r²SCAN with HSE06 band edges gives C on As's site in ZnAs (space group Pbca) (in the growth that favours it most) a formation energy in the 0 charge state with the Fermi level at the valence band maximum of 3.07 eV and a formation energy in the -1 charge state with the Fermi level at the valence band maximum of 3.08 eV.

HSE06 predicts that the C_O-C_O associate in baddeleyite-type HfO2 (remark: C_O–C_O(+4) has rearranged away from the named sites; a level of C_O–C_O may be missing) has a metastable (5+/4+) thermodynamic transition level above the valence band edge of 0.75 eV, a metastable (5+/4+) thermodynamic transition level below the conduction band edge of 4.94 eV, a metastable (4+/3+) thermodynamic transition level above the valence band edge of 2.91 eV and a metastable (4+/3+) thermodynamic transition level below the conduction band edge of 2.78 eV.

r²SCAN with HSE06 band edges gives the point defect F_S in tetragonal Cu2MgTiS4 (space group I-42m) (remark: further charges may be stable) a zero-phonon line energy E_ZPL for capture of a hole by the defect with charge 0 of 1.57 eV, a reorganisation energy λ for hole capture by a centre of charge 0 of 0.19 eV, an average phonon energy ⟨ħω⟩ for hole trapping at a defect of charge 0 of 43 meV, a lower bound to the Huang-Rhys S factor for hole capture at a centre in charge state 0 of 4.4, a classical barrier ΔE_b for non-radiative hole capture in the 0 charge state of 2.58 eV and a vertical emission energy for radiative hole capture by the 0 state of 1.39 eV.

r²SCAN gives P at infinite dilution in hexagonal TmCuGe (space group P6_3/mmc) (remark: it replaces Ge) a dissolution enthalpy under solute-saturated conditions of 0.59 eV and a volume change ΔV of -5.5 Å³ per solute atom.

r²SCAN+rVV10 with HSE06 band edges predicts that Se on Cl's site in TaI2Cl2 (space group Immm) has a zero-phonon line energy E_ZPL for capture of a hole by the defect with charge -1 of 1.15 eV, a reorganisation energy λ for hole capture by a centre of charge -1 of 0.37 eV, an average phonon energy ⟨ħω⟩ for hole trapping at a defect of charge -1 of 16 meV, a lower bound to the Huang-Rhys S factor for hole capture at a centre in charge state -1 of 23.6, a classical barrier ΔE_b for non-radiative hole capture in the -1 charge state of 0.40 eV and a vertical emission energy for radiative hole capture by the -1 state of 0.77 eV.

r²SCAN+rVV10 gives the (100) surface of CeTeCl (space group Pnma) (ending in Te over Cl) a sphere-integrated magnetic moment of the topmost cerium atoms of 1.03 μ_B.

r²SCAN+rVV10 predicts that a (1 0 0)-oriented monoclinic Ag2HgSnSe2S2 surface (space group C2) (Ag-terminated, with Se beneath) has a directionally averaged tensile surface stress of 0.2 N/m.

r²SCAN gives a randomly mixed alloy of (Ta0.75V0.25)2O5 (space group C2/c) a volume per atom of 11.6 A^3/atom.

r²SCAN gives the (103) surface of Sr2Cu2CoO2S2 (space group I4/mmm) (ending in half a plane of OS2 over Cu) an out-of-plane displacement of outer sulfur atoms (positive away from the slab centre) of -0.20 Å and an out-of-plane displacement of outer oxygen atoms (positive away from the slab centre) of -0.24 Å.

r²SCAN predicts that a (0 0 1)-oriented tetragonal SrCaO2 surface (space group I4_1/amd) (O-terminated, with SrCa beneath) has a γ_surf of 0.69 J/m2.

r²SCAN+rVV10 with HSE06 band edges predicts that the point defect v_Zn in monoclinic CdZn2Te3 (space group Cc) (4a (0.0, 0.25, 0.5)) has a (0/2−) thermodynamic transition level above the valence band edge of 0.38 eV and a (0/2−) thermodynamic transition level below the conduction band edge of 1.63 eV.

r²SCAN with HSE06 band edges gives C on O's site in La2SiO5 (space group P21/c) (site 4e at 0.29 0.07 0.37, in the growth that favours it most) a formation energy in the +4 charge state with the Fermi level at the valence band maximum of -7.63 eV, a formation energy in the +3 charge state with the Fermi level at the valence band maximum of -5.08 eV, a formation energy in the +2 charge state with the Fermi level at the valence band maximum of -2.07 eV, a formation energy in the +1 charge state with the Fermi level at the valence band maximum of 1.16 eV, a formation energy in the -1 charge state with the Fermi level at the valence band maximum of 7.06 eV and a formation energy in the -2 charge state with the Fermi level at the valence band maximum of 10.81 eV.